First-principles data

Within PBEsol+D3(BJ), the neutral O interstitial (O_i) in triclinic Sn3Si4C3 in P1, triclinic (30-atom supercell, elemental reference states) (remark: doubtful: it includes the strain energy of another functional's geometry) is found to have an energy of formation of -3.06 eV.

A neutral Ba monovacancy (VBa) (site 2 of 3) in monoclinic LaBa3S4 in P2/c, monoclinic (32-atom supercell, elemental reference states) was studied in TM (remark: doubtful: it includes the strain energy of another functional's geometry), where its energy of formation equals 2.58 eV.

A neutral vanadium monovacancy (v_V) in cubic MnV3 in Pm-3n, cubic (supercell size: 32 atoms, chemical potential limit: V-rich) was studied in r2SCAN meta-GGA, where its energy of formation equals 3.12 eV.

Within rev-vdW-DF2, a neutral native Si interstitial (Si_i) in monoclinic Sn4Ge3Si5 in Pm, monoclinic (24-atom supercell, elemental reference states) (remark: doubtful: it includes the strain energy of another functional's geometry) is found to have an energy of formation of 2.50 eV.

Within HSE06 hybrid DFT, a neutral Ga monovacancy (VGa) (7-fold site) in monoclinic Ga7Ag2Sr3 in C2/m, monoclinic (36-atom supercell, elemental reference states) (remark: doubtful: it includes the strain energy of another functional's geometry) is found to have an energy of formation of 1.09 eV.

Within DFT (PBEsol), the neutral He interstitial (He_i) in monoclinic Au5Sr4Ge3 in Cm, monoclinic (36-atom supercell, elemental reference states) is found to have an energy of formation of 1.11 eV.

Within HSE06 hybrid DFT, a neutral Si monovacancy (VSi) in hexagonal Ti5Si3O in P6_3/mcm, hexagonal (36-atom supercell, elemental reference states) (remark: doubtful: it includes the strain energy of another functional's geometry) is found to have an energy of formation of 3.68 eV.

A neutral Zn monovacancy (VZn) (site 3 of 3) in monoclinic Zn5CuHf6 in C2/m, monoclinic (24-atom supercell, elemental reference states) was studied in r²SCAN+SOC (remark: doubtful: it includes the strain energy of another functional's geometry), where its energy of formation equals 2.03 eV.

Within HSE06 hybrid DFT, a neutral Ni monovacancy (VNi) (4-fold site) in triclinic Ni3PdTiZrHfAs4 in P1, triclinic (33-atom supercell, elemental reference states) (remark: doubtful: it includes the strain energy of another functional's geometry) is found to have an energy of formation of 1.32 eV.

Within r2SCAN meta-GGA, a neutral Ge vacancy (site 3 of 7) in SnGe13 in Imm2 (28-atom cell, Sn-rich) (remark: doubtful: a label or description may not fit the structure that was computed) is found to have an energy of formation of 2.13 eV.

Within SCAN, a neutral Al monovacancy (VAl) (site 3 of 3) in trigonal ordered Al0.75Ga0.25N in P3m1, trigonal (32-atom supercell, elemental reference states) (remark: doubtful: it includes the strain energy of another functional's geometry) is found to have an energy of formation of 9.01 eV.

A neutral Al monovacancy (VAl) (site 1 of 3) in monoclinic ordered Ga0.625Al0.375P0.25As0.75 in Pm, monoclinic (32-atom supercell, elemental reference states) was studied in r²SCAN+D3(BJ) (remark: doubtful: it includes the strain energy of another functional's geometry), where its energy of formation equals 4.35 eV.

A neutral S monovacancy (VS) in tetragonal ordered Mg0.5Cd0.5S in P-4m2, tetragonal (32-atom supercell, elemental reference states) was studied in HSE06 hybrid DFT (remark: doubtful: it includes the strain energy of another functional's geometry), where its energy of formation equals 3.48 eV.

Within HSE06 hybrid DFT, a neutral Sn monovacancy (VSn) (6-fold site) in rhombohedral Sn4AuPd2 in R-3m, rhombohedral (28-atom supercell, elemental reference states) (remark: doubtful: it includes the strain energy of another functional's geometry) is found to have an energy of formation of 1.46 eV.

Within PET-OMAD-S (machine-learned potential), the neutral H interstitial (H_i) in tetragonal Bi2Pd4Sr in I4/mcm, tetragonal (28-atom supercell, elemental reference states) is found to have an energy of formation of 0.30 eV.

Within r2SCAN meta-GGA, a neutral Co interstitial in Zr3CoPtNiAl3 in P3 (27-atom cell, from the pure elements) is found to have an energy of formation of 2.60 eV.

A neutral In vacancy (site 5 of 5) in In5Al3As8 in Pm (32-atom cell, from the pure elements) was studied in DFT (PBEsol) (remark: doubtful), where its energy of formation equals 3.19 eV.

A neutral Cu monovacancy (VCu) (site 2 of 4) in trigonal Sn8InCu4Au3 in P3m1, trigonal (48-atom supercell, elemental reference states) was studied in HSE06 hybrid DFT (remark: doubtful: it includes the strain energy of another functional's geometry), where its energy of formation equals 0.32 eV.

Within r2SCAN meta-GGA, a neutral Ca monovacancy (VCa) in monoclinic Ga2Cu4LaCa2 in C2/m, monoclinic (27-atom supercell, elemental reference states) is found to have an energy of formation of 2.18 eV.

A neutral Ba monovacancy (VBa) in orthorhombic ZnBaOS in Pca2_1, orthorhombic (32-atom supercell, elemental reference states) was studied in SevenNet-l3i5+D3(BJ) (machine-learned potential), where its energy of formation equals 6.08 eV.

A neutral Ru vacancy in La2RuFeSi4 in Amm2 (32-atom cell, from the pure elements) was studied in r2SCAN meta-GGA (remark: doubtful: it includes the strain energy of another functional's geometry), where its energy of formation equals 2.16 eV.

A neutral Sn monovacancy (VSn) (site 2 of 2) in trigonal SnTiS4 in P3m1, trigonal (36-atom supercell, elemental reference states) was studied in vdW-DF-cx (remark: doubtful: it includes the strain energy of another functional's geometry), where its energy of formation equals 5.28 eV.

Within vdW-DF3-opt1, neutral Al on the Y site (AlY) in orthorhombic Al2Cu3Y in Cmcm, orthorhombic (24-atom supercell, elemental reference states) (remark: doubtful: it includes the strain energy of another functional's geometry) is found to have an energy of formation of 2.01 eV.

Within DFT (PBEsol), neutral Te on the S site (TeS) in orthorhombic ordered CdS0.25Se0.5Te0.25 in Amm2, orthorhombic (32-atom supercell, elemental reference states) is found to have an energy of formation of 0.43 eV.

Neutral Ti on the Nb site (TiNb) in rhombohedral AlRu4Nb2Ti in R-3m, rhombohedral (32-atom supercell, elemental reference states) was studied in optB88-vdW (remark: doubtful: it includes the strain energy of another functional's geometry), where its energy of formation equals -1.29 eV.

A neutral Al monovacancy (VAl) (site 3 of 3) in trigonal Al3Ga3N5As in P3m1, trigonal (48-atom supercell, elemental reference states) was studied in r²SCAN+SOC (remark: doubtful), where its energy of formation equals -1.42 eV.

Within r²SCAN+D4, neutral Zn on the Cu site (ZnCu) (6-fold site) in cubic ZnCu5O8 in F-43m, cubic (28-atom supercell, elemental reference states) (remark: doubtful: it includes the strain energy of another functional's geometry) is found to have an energy of formation of -1.17 eV.

Within PET-OMat-S (machine-learned potential), a neutral native Au interstitial (Au_i) in tetragonal ordered AuIn0.5Al1.5 in P-4m2, tetragonal (24-atom supercell, elemental reference states) is found to have an energy of formation of 0.64 eV.

Within r2SCAN meta-GGA, a neutral Cl monovacancy (VCl) in cubic FeNaFr2Cl6 in Fm-3m, cubic (30-atom supercell, elemental reference states) is found to have an energy of formation of 1.76 eV.

Within HSE06 hybrid DFT, a neutral Ni monovacancy (VNi) in orthorhombic NiPt2Fe5 in Pbam, orthorhombic (32-atom supercell, elemental reference states) (remark: doubtful: it includes the strain energy of another functional's geometry) is found to have an energy of formation of 1.81 eV.

A neutral Pt monovacancy (VPt) (site 2 of 4) in tetragonal ZnPt9Ti2 in P4/mmm, tetragonal (24-atom supercell, elemental reference states) was studied in r2SCAN meta-GGA, where its energy of formation equals 1.98 eV.

Neutral Si on the Au site (SiAu) (8-fold site) in tetragonal Au6CaSi2 in P4/mmm, tetragonal (36-atom supercell, elemental reference states) was studied in PET-MAD-S 1.6 (machine-learned potential), where its energy of formation equals 0.90 eV.